1. an isolated pair of neutral N and Al atoms, lowest electronic state found, relative to the separate atoms: scalar-relativistic r²SCAN (remark: not checked against measurements) pair potential V(r) at r = 0.7 Å 88.97 eV, pair potential V(r) at r = 0.8 Å 57.35 eV, pair potential V(r) at r = 0.9 Å 37.28 eV, pair potential V(r) at r = 1 Å 23.22 eV, pair potential V(r) at r = 1.1 Å 13.21 eV, pair potential V(r) at r = 1.2 Å 6.460 eV
2. gas-phase dissociative ionization e⁻ + GaBr3(SMe2) → GaBr2(SMe2)⁺ + Br + 2 e⁻: r²SCAN-D4//ωB97X-D3(BJ) (remark: not checked against measurements) 0 K thermochemical threshold energy 10.16 eV
3. ZrO$_2$ in the polar orthorhombic phase (space group Pca2_1, No. 29) with uncompensated V_O on 1.56% of O sites, (111)-oriented film, -2% biaxial strain, Zr$_{32}$O$_{63}$ supercell: DFT (PBEsol) (remark: not checked against measurements) mean strain-clamped static permittivity, electronic plus ionic 25.0, static dielectric constant normal to the film at fixed strain 26.4, tr(ε$_∞$)/3 5.78, ε$_a$ at fixed strain (static, long axis) 21.7, ε$_{22}$(0), electronic plus ionic, at fixed strain 26.7, static k value along the polar c axis at fixed strain 26.7
4. the reactant complex of the gas-phase reaction Zr(N(CH3)2)4 + Si(OH)(NH2)3 → Zr(OSi(NH2)3)(N(CH3)2)3 + HN(CH3)2, singlet; second reactant: a molecular model of a silanol on nitride; surface modeled: silicon nitride: r²SCAN-D4//ωB97X-D3(BJ) (remark: not checked against measurements) relative enthalpy at 298 K (vs. separated reactants) -63.7 kJ/mol
5. gas-phase dissociative ionization e⁻ + AlMe(O2CH) → AlMe + O2CH⁺ (rearranged) + 2 e⁻: CCSD(T)//ωB97X-D3(BJ) (remark: not checked against measurements) 0 K thermochemical threshold energy 11.72 eV
6. bare silicon (001) surface with a 2×1 reconstruction, band of the antisymmetric Ge-H stretch of GeH3 bonded to Ge (2 modes per cell) at the reacting site after the step GeH4(g) → GeH3* + H* (at neighbouring atoms of two dimers in one row (bare Ge and bare Ge)), 2.4 nm² surface cell: rev-vdW-DF2 (remark: the product may have lower forms) average length of the stretching bonds 1.540 Å
7. β-phase Si$_3$N$_4$(0001) functionalized with 6.0 OH nm⁻² and 6.0 NH nm⁻², recoil ejection of Si(OH) from the surface, whole Si(OH) group kicked along the outward surface normal, 3 Si–N bonds to the surface, group's Si atom 1.31 Å below the topmost atom, 1.50 nm² cell, 0 K: r²SCAN molecular dynamics (remark: not checked against measurements) est. post-escape outward K.E. of Si(OH) (recoil energy 22.09 eV) 1.77 eV, est. post-escape outward K.E. of Si(OH) (recoil energy 23.39 eV) 4.46 eV
8. gaseous CuF(NH2), name: amidofluorocopper: ωB97M-V//ωB97X-D3(BJ) energy change of the anion on relaxation from the neutral geometry -0.14 eV
9. Sn interstitial in a-Al$_2$O$_3$, charge state +1, E$_F$ at midgap, averaged over the lowest-energy site of each cell: HSE06 on r²SCAN geometries (remark: not checked against measurements; a learned potential made the glass) E$_{sol}$ vs. isolated Sn atom -0.71 eV
10. OH⁻-induced splitting of SiH(SiH$_3$)$_2$-GeH$_3$ (SiGe model cluster) at its Si–Ge bond under aqueous conditions, associative attack at 1 molar etchant, with 3 more water molecules included explicitly: LC-ωPBE-D3(BJ)/SMD//B3LYP-D4 (remark: this method missed its lab check) G(reactant complex) − G(separated reactants) at 25 °C 32.8 kJ/mol, Gibbs free energy change at 25 °C from the separated reactants to transition state 1 (Si-O bond-forming step) 61.4 kJ/mol, relative free energy ΔG of the adduct IM1 at 25 °C (separated reactants taken as zero) 42.8 kJ/mol, Gibbs energy at 25 °C of the second transition state, where the silicon–germanium bond breaks, referenced to infinitely separated reactants 79.4 kJ/mol, Gibbs free energy change at 25 °C from the separated reactants to the second intermediate, with the bond broken and a new group bonded to the central atom 37.9 kJ/mol, TS3 free energy referenced to the free reactants (H transfer, 25 °C) 52.5 kJ/mol
11. the gas-phase dissociative electron attachment e⁻ + ZnCpMe → ZnMe + Cp⁻: PBE0-D3(BJ)//ωB97X-D3(BJ) (remark: not checked against measurements) 0 K thermochemical threshold energy 1.24 eV
12. aq. reaction forming Si(OH)4 plus AlCl(OH)2(H2O) from HCl plus Si(OH)3(OAl(OH)2(H2O)), undissociated molecules at 1 mol/L in pure water, no explicit solvent: PBE0-D3(BJ)/SMD//B3LYP-D4 (remark: checked against only a few measurements) change in Gibbs energy on reaction at 25 °C -23.4 kJ/mol